[r2SCAN] Cd6 O8 Sn1 (Fm-3m, no. 225) (remark: without LO-TO splitting): highest zone-center phonon = 550 cm-1
[PET-MAD-S 1.6 (machine-learned potential)] HgMg2ZnSeTe3 (Amm2): volume = 31 Å³/atom
[rVV10] Zr5S2Se6Te2 (P3m1): density = 5.223 g/cm³, mean distance to the nearest neighbour = 2.715 Å, lattice constant a = 3.831 Å, lattice constant c = 31.25 Å, mean distance from the Zr site to its first shell of neighbours = 2.717 Å
[PBEsol] Ba2 Ca1 S4 Sr1 (Cmmm, no. 65) (remark: without LO-TO splitting): highest zone-center phonon = 262 cm-1